GW (G₀W₀@PBE) gives KCsHCl (P4mm) (-1.2% uniaxial strain along [001]) a theoretical E_gap of 5.26 eV.

PBEsol gives Ga2Zn3Au3 (Amm2) (remark: doubtful) a DOS within ~0.2 eV of EF of 0.213 states/eV per atom.

r2SCAN gives VN (P63/mmc) (-3% biaxial strain in the (0001) plane, other dimensions held) a wavenumber of the lowest-lying optical phonon at the Brillouin zone centre (negative if imaginary) of 311.2 cm-1.

SevenNet-0 (machine-learned potential) predicts that SnFeLiO4 (I-4m2) has an atomic volume of 11.7 Å³/atom.

PBEsol predicts that LiZn4PBi2 (P4/mmm) (at 4.5 GPa) has a change in cell volume of -10.46 %.

PBEsol predicts that NbTaLi2O6 (P4/m) has a directional harmonic mean hole mass ⟨1/mh*⟩⁻¹ of 1.771 mₑ.

PBE+D3(BJ) predicts that ReMoW2Te8 (Pm) has a minimum distance from W to its nearest neighbors of 2.677 Å and a longest W–X distance (X = first-shell neighbor) of 2.892 Å.

PET-MAD-S 1.6 (machine-learned potential) predicts that Al2PSb (R3m) has a wavenumber of the lowest-lying optical phonon at the Brillouin zone centre (negative if imaginary) of 74.86 cm-1.

r2SCAN predicts that a 2D sheet of TiSeTe (remark: doubtful) has an IP of 5.35 eV.

PBEsol gives titanium (Ti) (Fm-3m) an elastic modulus C44 of 58.41 GPa.

MACE-MPA-0 (machine-learned potential) gives NbNaSe2 (P6_3/mmc) (-2.4% biaxial strain in the (0001) plane) a strain energy of 13.88 meV/atom and an average in-plane normal stress (+ tensile, − compressive) of -4.478 GPa.

PBE predicts that Si3P4 (P6_3/m) has an atomic volume of 21.9 Å³/atom.